First-principles data

Q: What does r²SCAN+rVV10 give for gamma-nickel orthosilicate (+2% isotropic strain within the (001) plane)?
A: The magnetization M is 0.57 μB/atom.

Q: What does r2SCAN give for hexagonal Mn2Co3Si (P6_3/mmc)?
A: The magnetization M is 2.06 μB/atom.